gas-phase dissociation HfCpH⁻ → HfCp + H⁻ by ωB97M-V//ωB97X-D3(BJ) (remark: not checked against measurements) -> ΔE of dissociation at 0 K 2.64 eV
methylated silica glass (SiCOH) with three Si atoms for every two methyl groups (simulation cell Si<sub>27</sub>C<sub>18</sub>O<sub>45</sub>H<sub>54</sub>), reaction Si-O + NH3 → Si-NH2 + H-O of one molecule with one Si-O bond, one 1.63 Å bond chosen for a low-energy final state, first coordination shell 3 O + 1 C around the attacked Si and 2 Si around the leaving O, whose bond angle is 138° by r2SCAN on r2SCAN+rVV10 geometries (remark: not checked against measurements; the glass is a bond-switching model) -> relative energy ΔE of the reactant complex (free gas + empty glass = 0) 0.54 eV
perovskite SrTiO<sub>3</sub> supercell of 8 formula units with 2 O replaced by N and another 1 O removed, most stable configuration found, stress-free, Pm symmetry, pseudocubic setting (a ≤ b ≤ c) by PBEsol on r2SCAN+rVV10 geometries (remark: not checked against measurements) -> mean O Born charge Z* parallel to a -3.33 e, bb component of the Born effective charge tensor averaged over O sites -3.02 e, site-averaged BEC of O along c -3.15 e, mean N Born charge Z* parallel to a -2.00 e, bb component of the Born effective charge tensor averaged over N sites -4.09 e, site-averaged BEC of N along c -3.91 e
amorphous In-Zn oxide (In:Zn = 1:3), In atom (neighbours O at 2.07, 2.08, 2.15, 2.17 and 2.31 Å; nearest metal Zn at 2.92 Å; 3.84 Å from the defect) at an O vacancy (charge +1; the missing O was bonded to 2 In and 2 Zn; nearest metals In at 1.8 Å, In at 2.3 Å, Zn at 2.5 Å, Zn at 2.9 Å and Zn at 2.9 Å) by HSE06 on r2SCAN geometries (remark: a learned potential made the glass; it may ionize in a larger cell; this form is never the stable one in HSE06) -> N<sub>s</sub>↑ − N<sub>s</sub>↓ in the atom's PAW sphere 0.004 electrons, p spin population ρ<sub>p</sub> inside the atom's PAW sphere 0.000 electrons, atomic d spin population ρ<sub>d</sub> within the PAW radius 0.000 electrons
gaseous GaCl2(NSi2H6), NSi2H6: disilylamido by PBE0-D3(BJ) -> distance from the central Ga to the ligand Cl atom 2.117 angstrom, distance from the central Ga to the ligand N atom 1.809 angstrom, central Ga atomic charge from intrinsic atomic orbitals 0.89 e, Q<sub>Bader</sub> of the central Ga 1.64 e
substitutional N on the O site in amorphous In-Ga-O (In:Ga = 1:2), first shell of the O site before the defect is introduced: Ga at 1.82 Å, In at 2.10 and 2.21 Å by HISS (remark: a learned potential made the glass; not checked against measurements, and a related check on crystals missed; one site in one model) -> O-vacancy filling reaction energy vs. ½N<sub>2</sub> (q<sub>empty</sub> = 0, q<sub>filled</sub> = -1, E<sub>F</sub> at CBM, favorable below zero) -0.17 eV, O-vacancy filling reaction energy vs. ½N<sub>2</sub> (q<sub>empty</sub> = +2, q<sub>filled</sub> = -1, E<sub>F</sub> at CBM, favorable below zero) -1.49 eV
one Sb atom on free-standing graphene with a divacancy rebuilt as three pentagons and three heptagons by HSE06+rVV10 on r2SCAN+rVV10 geometries (remark: the same calculation in r2SCAN+rVV10 missed its lab check) -> binding energy at the most stable site, relative to the free atom (positive = bound) 0.99 eV, E<sub>TS</sub> − E<sub>free</sub> atom for penetration through the sheet 5.04 eV, energy of the most strongly bound site measured from the adatom state on the pristine sheet -0.80 eV, energy difference between the penetration transition state and an adatom on the pristine sheet, positive if the transition state is higher 5.24 eV
gas-phase ion-pair formation e⁻ + SiMeI3 → SiMeI2⁺ + I⁻ + e⁻ by B2GP-PLYP-D3(BJ)//ωB97X-D3(BJ) (remark: not checked against measurements) -> 0 K thermochemical threshold energy 7.03 eV
8-formula-unit anatase TiO<sub>2</sub> cell containing 4 F_O and 1 titanium vacancy (V_Ti), minimum-energy configuration among those examined, no residual stress, sp. gr. P2, anatase parent-cell axes (a ≤ b), monodomain at constant strain and 0 K by r2SCAN+rVV10 with PBEsol's Born charges and ε∞ (remark: this method missed its lab check) -> minimum principal static relative permittivity 20.4, middle eigenvalue of the static dielectric tensor 48.4, largest principal component of the total (electronic + ionic) static dielectric tensor 61.0
(0001) surface of β-Si<sub>3</sub>N<sub>4</sub> bearing 6.0 NH<sub>2</sub> and 6.0 NH per nm², after 6.0 NH<sub>2</sub> per nm² were replaced by Br, removal of one surface atom as SiBr4(g), surface area of 1.50 nm² per cell by RPBE//r2SCAN+rVV10 (remark: not checked against measurements; an upper bound) -> minimum removal energy over the sites sampled, any ligands coming from the surface 5.08 eV
Si(111), with one H on each top Si atom, then modified (H replaced by F: 0.9 per nm²), recoil ejection of F from the surface, kick along the outward normal to the F atom, which has 1 F-Si bond to the surface and is outermost, 1.15 nm² cell at 0 K by r2SCAN+rVV10 on r2SCAN geometries (remark: the same calculation in r2SCAN missed its lab check on differences between elements' cohesive energies) -> unrelaxed removal energy of neutral F (all atoms fixed) 5.86 eV
OSiO(a) → SiO(a) + O(a) on the Rh(111) facet by optB88-vdW//rev-vdW-DF2 (remark: the same calculation in rev-vdW-DF2 missed its lab check) -> activation barrier relative to the adsorbed reactant 0.65 eV
CsCl-type RuSi(110) slab with one Ag-for-Ru substitution 2.2 Å below its Ru/Si-terminated surface by rev-vdW-DF2 -> height h of Ag above the top atoms of the bare surface -2.14 angstrom, displacement Δr of Ag from its nominal lattice site 0.07 angstrom, distance from the silver atom to its nearest silicon neighbor 2.62 angstrom, distance from the silver atom to its nearest ruthenium neighbor 2.80 angstrom, net charge on silver (Bader partitioning) -0.23 e, maximum displacement of the host atoms 0.30 angstrom
amorphous Ga-Zn oxide (Ga:Zn = 1:5), O vacancy (charge +1; the missing O was bonded to 1 Ga and 3 Zn; nearest metals Ga at 1.7 Å, Zn at 1.8 Å, Zn at 2.8 Å, Zn at 2.8 Å and Zn at 3.1 Å) by LAK on r2SCAN geometries (remark: not checked against measurements; a learned potential made the glass; this form is never the stable one in HSE06) -> standard deviation of the complete electron paramagnetic resonance line shape from hyperfine coupling to indium, gallium and hydrogen nuclei 56.5 mT, standard deviation of the full EPR spectrum due to In, Ga and H hyperfine splittings excluding the largest-contributing nucleus 0.4 mT, fractional spin participation ratio in a supercell of approximately 150 atoms 0.056
amorphous TiO<sub>2</sub> slab with a surface OH density of 4.1 nm⁻² after a single ligand exchange between Ru(EtCp)2 and O-H* giving O-Ru(EtCp)* and HEtCp, H2 adsorbed, in-plane cell area 1.46 nm², pressure of the gas 10 Pa by transition-state theory on r2SCAN+rVV10 (remark: not checked against measurements; includes a rearrangement of the surface; one patch of a glass that a learned potential made; the adsorbed molecule has a nearly broken bond) -> lg θ<sub>eq</sub> for molecular adsorption at 250 °C, with no reactions considered -7.9
the gas-phase reaction Zn(NHtBu)2 → Zn(NH2)(NHtBu) + Me2C=CH2 by r2SCAN-D4//PBE0-D3(BJ) (remark: not checked against measurements) -> single-step barrier height in enthalpy at 298 K 254.5 kJ/mol